Simulation summary

orthorhombic Rb2CrSe3 (Cmcm, No. 63) was studied in r2SCAN+U, where its calculated E_gap equals 0.0 eV.
The (301) face of cubic Bi13O20 (I23, No. 197) was studied in DFT (r2SCAN), where its surface energy σ equals 0.5 J m⁻².
The (110) face of orthorhombic YReFe11 (Imm2, No. 44) was studied in DFT (r2SCAN), where its surface energy σ equals 2.3 J m⁻².
Within DFT (r2SCAN), Na6MgCl8 Suzuki phase is found to have a bulk elastic modulus of 24 GPa.
CsYMnSe3 (Cmcm) was studied in DFT (r2SCAN), where its atomic volume equals 31 A^3/atom.
Within G₀W₀@r2SCAN, with r2SCAN's spin-orbit correction, ullmannite-type IrSbSe (P213, No. 198) (light: sun, lifetime: 1, gap: G0W0, bands: semilocal) is found to have a calculated band-gap energy (Eg) in the PV cell of 1.67 eV.
Within DFT (r2SCAN), tetragonal FePd15Sn4 (P4/mmm, No. 123) is found to have a bulk elastic modulus of 170 GPa.
monoclinic Ag2Ga2Te3S (C2, No. 5) was studied in HSE06+D3, where its B (HSE06) equals 54 GPa, its modulus of rigidity from HSE06 equals 18 GPa, its E (HSE06) equals 49 GPa, its mean sound velocity vm equals 1.955 km/s and its minimum shear modulus equals 10.2 GPa.